L10 CoNi in P4/mmm by r2SCAN meta-GGA -> imaginary dielectric function ε2 (interband only) at 3 eV 16, imaginary dielectric function ε2 (interband only) at 5 eV 4.0